First-principles data

1. rhombohedral SnSb₂S₂Te₂ (R3m): rVV10 heat of formation -0.28 eV/atom
2. tetragonal TaNbRu₆ (P4/mmm): r2SCAN+SOC heat of formation -0.18 eV/atom
3. trigonal Hg₄Si₃GeTe₄ (P3m1): r2SCAN+rVV10 heat of formation 0.14 eV/atom
4. monoclinic Sb₄S₂TeSe₃ (Pm): PET-MAD-S 1.6+D3(BJ) (machine-learned potential) heat of formation -0.28 eV/atom
5. Pt4Au (I4/m): HSE06 (remark: doubtful: it relaxed to a cell whose proportions differ from the given one's by over 8%) heat of formation 0.02 eV/atom
6. Cd3Zn2Se4Te (Cm): vdW-DF (remark: doubtful: it includes the strain energy of another functional's geometry) heat of formation -0.60 eV/atom
7. ZrCrN (P4/nmm): HSE06 heat of formation -0.80 eV/atom
8. tetragonal LaCu₄Ag₂ (I4/mmm): HSE06 (remark: doubtful: it includes the strain energy of another functional's geometry) heat of formation -0.09 eV/atom
9. BeZn3Se4 (R3m): HSE06 heat of formation -0.85 eV/atom
10. rhombohedral Ba₂AuN (R3m): WC (remark: doubtful: it includes the strain energy of another functional's geometry) heat of formation -0.53 eV/atom
11. monoclinic YZn₂Si₂ (C2/m): LDA (remark: doubtful: it includes the strain energy of another functional's geometry) heat of formation -0.40 eV/atom
12. hexagonal Nb₃C₂As (P6₃/mmc): PET-OMat-S (machine-learned potential) heat of formation -0.58 eV/atom
13. orthorhombic Ag₄BrCl₃ (Amm2): PBEsol heat of formation -0.38 eV/atom
14. tetragonal TaW₃V₄Ge₄ (I4mm): MACE-MPA-0 (machine-learned potential) heat of formation -0.10 eV/atom
15. cubic Mg₂NiCu (Fm3̄m): optPBE-vdW heat of formation -0.16 eV/atom
16. Fe5In (P-3m1): optB88-vdW heat of formation 0.12 eV/atom